Calculations on MgLa [P4/nmm, #129] with PBEsol yield a formation energy of -0.02 eV/atom. Measurements on MgLa (ζ) find a formation enthalpy of -18 kJ/mol.